When Cs2BaI4 in C2/m, no. 12 is calculated with r²SCAN+rVV10 shifted to the HSE06 gap, the refractive index at 589 nm (at 14° from a) is 1.84, the refractive index at 589 nm (along b) is 1.86 and the refractive index at 589 nm (at 39° from c) is 1.87.

We ran r²SCAN shifted to the HSE06 gap on Na2ZrGeO5 in P2_1/c, no. 14 and found that its refractive index at 589 nm (nearly perpendicular to the bc plane) is 1.79, its refractive index at 589 nm (at 4° from c) is 1.80 and its refractive index at 589 nm (along b) is 1.82.

We ran r²SCAN+rVV10 shifted to the HSE06 gap on CsK3Na2As2 in P3m1, no. 156 and found that its refractive index at 589 nm (across c) is 3.47 and its refractive index at 589 nm (along c) is 3.29.

When Ga2S3 in R-3m, no. 166 is calculated with r²SCAN+rVV10 shifted to the HSE06 gap, the refractive index at 589 nm (across c) is 3.04 and the refractive index at 589 nm (along c) is 2.94.

We ran r²SCAN+rVV10 shifted to the HSE06 gap on Li2CdPuCl8 in P2/m, no. 10 and found that its refractive index at 589 nm (at 39° from a) is 1.92, its refractive index at 589 nm (along b) is 1.97 and its refractive index at 589 nm (at 42° from c) is 2.13.

When AcPuPO2 in Cmcm, no. 63 is calculated with r²SCAN shifted to the HSE06 gap, the refractive index at 589 nm (along a) is 2.89, the refractive index at 589 nm (along b) is 2.98 and the refractive index at 589 nm (along c) is 3.19.

When ZrAl2B28 in P1 is calculated with r²SCAN shifted to the HSE06 gap, the refractive index at 589 nm (at 30° from a) is 3.23, the refractive index at 589 nm (at 22° from c) is 3.34 and the refractive index at 589 nm (at 50° from b) is 3.49.

We ran r²SCAN shifted to the HSE06 gap on Rh(Se2O5)(SeO4) in Cc, no. 9 and found that its refractive index at 589 nm (at 28° from c) is 1.79, its refractive index at 589 nm (at 57° from a) is 1.92 and its refractive index at 589 nm (along b) is 2.00.

We ran r²SCAN shifted to the HSE06 gap on SrGaNbO5 in C2/c and found that its refractive index at 589 nm (along b) is 2.01, its refractive index at 589 nm (nearly perpendicular to the bc plane) is 2.03 and its refractive index at 589 nm (at 5° from c) is 2.06.

When CaLaCrSnO6 in Pc, no. 7 is calculated with r²SCAN+U shifted to the HSE06 gap, the refractive index at 589 nm (perpendicular to the ab plane) is 2.05, the refractive index at 589 nm (along b) is 2.06 and the refractive index at 589 nm (along a) is 2.07.

We ran r²SCAN shifted to the HSE06 gap on LiCuF4 in P2_1/c, no. 14 and found that its refractive index at 589 nm (at 9° from a) is 1.78, its refractive index at 589 nm (along b) is 1.93 and its refractive index at 589 nm (nearly perpendicular to the ab plane) is 2.13.

We ran r²SCAN+rVV10 shifted to the HSE06 gap on Rb3La2YS6 in C2/m, no. 12 and found that its refractive index at 589 nm (perpendicular to the ab plane) is 2.14, its refractive index at 589 nm (along b) is 2.26 and its refractive index at 589 nm (along a) is 2.26.

We ran r²SCAN+rVV10 shifted to the HSE06 gap on K2BePo2 in Ibam, no. 72 and found that its refractive index at 589 nm (along a) is 2.50, its refractive index at 589 nm (along b) is 2.54 and its refractive index at 589 nm (along c) is 2.66.

We ran r²SCAN+rVV10 shifted to the HSE06 gap on C3H9N9O in P2_1, no. 4 and found that its refractive index at 589 nm (at 17° from c) is 1.66, its refractive index at 589 nm (along b) is 1.69 and its refractive index at 589 nm (at 28° from a) is 1.84.

When Cs3Ge2Cl7 in I4/mmm, no. 139 is calculated with r²SCAN+rVV10 shifted to the HSE06 gap, the refractive index at 589 nm (across c) is 2.39 and the refractive index at 589 nm (along c) is 2.10.

We ran r²SCAN+rVV10 shifted to the HSE06 gap on C9H9Cl2N3O3S in P-1, no. 2 and found that its refractive index at 589 nm (at 25° from c) is 1.55, its refractive index at 589 nm (at 43° from a) is 1.84 and its refractive index at 589 nm (at 33° from b) is 1.92.

We ran r²SCAN+rVV10 shifted to the HSE06 gap on RbMgNpTe3 in Cmcm, no. 63 and found that its refractive index at 589 nm (along a) is 3.31, its refractive index at 589 nm (along b) is 2.47 and its refractive index at 589 nm (along c) is 2.70.

When KAsSeO6 in P312, no. 149 is calculated with r²SCAN shifted to the HSE06 gap, the refractive index at 589 nm (across c) is 1.81 and the refractive index at 589 nm (along c) is 1.72.

When Pa2PoO7 in R-3m, no. 166 is calculated with r²SCAN shifted to the HSE06 gap + SOC, the refractive index at 589 nm (across c) is 2.47 and the refractive index at 589 nm (along c) is 2.53.

When Rb4GeTcS6 in P1 is calculated with r²SCAN+rVV10 shifted to the HSE06 gap, the refractive index at 589 nm (at 8° from a) is 2.21, the refractive index at 589 nm (at 34° from c) is 2.47 and the refractive index at 589 nm (at 23° from b) is 2.53.

When La3AsS6 in Cmc21 is calculated with r²SCAN+rVV10 shifted to the HSE06 gap, the refractive index at 589 nm (along a) is 2.67, the refractive index at 589 nm (along b) is 2.69 and the refractive index at 589 nm (along c) is 2.72.

We ran r²SCAN shifted to the HSE06 gap on Gd2GeB2O8 in Pbcn, no. 60 and found that its refractive index at 589 nm (along a) is 1.87, its refractive index at 589 nm (along b) is 1.84 and its refractive index at 589 nm (along c) is 1.83.

When UHBrCl in R3m, no. 160 is calculated with r²SCAN+rVV10 shifted to the HSE06 gap, the refractive index at 589 nm (across c) is 2.42 and the refractive index at 589 nm (along c) is 2.08.

When Zr2(PO4)2(SO4) in Cc is calculated with r²SCAN shifted to the HSE06 gap, the refractive index at 589 nm (at 53° from a) is 1.65, the refractive index at 589 nm (along b) is 1.66 and the refractive index at 589 nm (at 19° from c) is 1.66.